## filled β-Mn-type Mo3Ni2N, neutral nickel vacancy (V(Ni)), 24-atom cell, from the pure elements
PBEsol results
formation enthalpy: 2.67 eV

## NbWTi2O8 (Cmm2), neutral O vacancy (site 4 of 4), 24-atom cell, from the pure elements
r2SCAN results
formation enthalpy: 5.63 eV

## barium hexafluoroplumbate (R-3m), neutral fluorine vacancy (V(F)), 24-atom cell, from the pure elements
r2SCAN results
formation enthalpy: 3.14 eV

## ordered CaZn2In0.5Ga1.5 (P-4m2), neutral zinc vacancy (V(Zn)) (site 1 of 3), 30-atom cell, from the pure elements
SG4 results
remark: doubtful: it includes the strain energy of another functional's geometry
formation enthalpy: 1.38 eV

## ordered In0.5Al0.5As0.5Sb0.5 (Cm), neutral arsenic vacancy (V(As)) (site 3 of 4), 32-atom cell, from the pure elements
PBEsol results
formation enthalpy: 2.72 eV

## Ca3As2P (P-62m), neutral As-on-P antisite, 36-atom cell, from the pure elements
HSE06 results
remark: doubtful: it includes the strain energy of another functional's geometry
formation enthalpy: 0.02 eV

## CrIr2 (P-62m), neutral Ir vacancy (12-fold site), 27-atom cell, Cr-rich
PBEsol results
formation enthalpy: 2.19 eV

## TaNb2 (Cmmm), neutral H interstitial, 24-atom cell, Ta-rich
optB88-vdW results
remark: doubtful: it includes the strain energy of another functional's geometry
formation enthalpy: -0.30 eV

## Sr2Au3AgGa4 (P-4m2), neutral gold vacancy (V(Au)) (5-fold site), 30-atom cell, from the pure elements
HSE06 results
remark: doubtful: it includes the strain energy of another functional's geometry
formation enthalpy: 1.59 eV

## RuNi4Al5 (P4/m), neutral Al vacancy (14-fold site), 30-atom cell, from the pure elements
PBEsol results
formation enthalpy: 3.04 eV

## La2Pd4InAl3 (C222), neutral In-on-La antisite, 30-atom cell, from the pure elements
r2SCAN results
formation enthalpy: 2.45 eV

## Au4In10Bi (P-1), neutral bismuth on the gold site (Bi(Au)) (site 2 of 2), 30-atom cell, from the pure elements
r2SCAN results
formation enthalpy: 1.67 eV

## Li2PdBr6 (P-31m), neutral lithium vacancy (V(Li)), 27-atom cell, from the pure elements
HSE06+D3(BJ) results
remark: doubtful: it includes the strain energy of another functional's geometry
formation enthalpy: 4.94 eV

## Ba3TaSn2O9 (P4/mmm), neutral Ba interstitial, 30-atom cell, from the pure elements
SevenNet-l3i5 (machine-learned potential) results
formation enthalpy: 9.24 eV

## Pb7STe6 (P-1), neutral lead vacancy (V(Pb)) (site 2 of 4), 28-atom cell, from the pure elements
PBEsol results
formation enthalpy: 2.04 eV

## CsZn4P2As (P4/mmm), neutral arsenic vacancy (V(As)), 32-atom cell, from the pure elements
PBEsol results
remark: doubtful
formation enthalpy: 1.61 eV

## ordered In0.875Ga0.125Te0.25Se0.75 (P3m1), neutral indium vacancy (V(In)) (site 6 of 7), 48-atom cell, from the pure elements
GAM results
remark: doubtful: it includes the strain energy of another functional's geometry
formation enthalpy: 1.74 eV

## Al3BN2P2 (P3m1), neutral phosphorus vacancy (V(P)) (3-fold site), 32-atom cell, from the pure elements
r2SCAN results
formation enthalpy: 4.39 eV

## ordered MoS0.5Te1.5 (P3m1), neutral tellurium vacancy (V(Te)) (site 3 of 3), 24-atom cell, from the pure elements
r2SCAN+rVV10 results
remark: doubtful: it includes the strain energy of another functional's geometry
formation enthalpy: 2.46 eV

## La2CuZnSi2 (P-6m2), neutral silicon vacancy (V(Si)) (next to 3 Zn), 24-atom cell, from the pure elements
optB88-vdW results
remark: doubtful: it includes the strain energy of another functional's geometry
formation enthalpy: 2.29 eV

## Zr4CoAg (P4/mmm), neutral Co interstitial, 24-atom cell, from the pure elements
r2SCAN results
formation enthalpy: 1.40 eV

## HfSnS3Te (Cm), neutral hafnium vacancy (V(Hf)) (4-fold site), 24-atom cell, from the pure elements
r2SCAN results
remark: doubtful: it includes the strain energy of another functional's geometry
formation enthalpy: 5.63 eV

## Hf2Pd (Fd-3m), neutral palladium vacancy (V(Pd)), 24-atom cell, Pd-rich
TM results
remark: doubtful: it includes the strain energy of another functional's geometry
formation enthalpy: 3.11 eV

## Ca3ZrTa3N8 (R-3m), neutral Ta vacancy, 30-atom cell, from the pure elements
SOGGA results
remark: doubtful: it includes the strain energy of another functional's geometry
formation enthalpy: 9.90 eV

## BaAg8Te6 (R-3), neutral silver vacancy (V(Ag)) (7-fold site), 30-atom cell, from the pure elements
r2SCAN results
formation enthalpy: 0.43 eV

## CaLa4Te5 (I4/mmm), neutral lanthanum on the tellurium site (La(Te)) (next to 4 Ca and 2 La), 50-atom cell, from the pure elements
r2SCAN results
formation enthalpy: 6.48 eV

## MnCoGa2 (I4/mmm), neutral manganese on the gallium site (Mn(Ga)), 32-atom cell, from the pure elements
r2SCAN results
remark: doubtful: it relaxed to a cell whose proportions differ from the given one's by over 8%
formation enthalpy: 0.17 eV

## Pb5SnSSe5 (P1), neutral selenium vacancy (V(Se)) (site 2 of 5), 36-atom cell, from the pure elements
HSE06 results
formation enthalpy: 2.44 eV

## ZrIn2Ga (P4/mmm), neutral indium on the gallium site (In(Ga)), 32-atom cell, from the pure elements
PBEsol results
formation enthalpy: 0.37 eV

## ordered Sc3AsTe1.5Se0.5 (C2/m), neutral selenium on the arsenic site (Se(As)), 36-atom cell, from the pure elements
LDA results
remark: doubtful: it includes the strain energy of another functional's geometry
formation enthalpy: -0.36 eV

## InAl2NP2 (Imm2), neutral phosphorus vacancy (V(P)), 30-atom cell, from the pure elements
PET-OMat-S (machine-learned potential) results
formation enthalpy: 3.06 eV

## HfGeSi2O8 (Immm), neutral O vacancy (next to 2 Si), 36-atom cell, from the pure elements
MS2 results
remark: doubtful: it includes the strain energy of another functional's geometry
formation enthalpy: 6.33 eV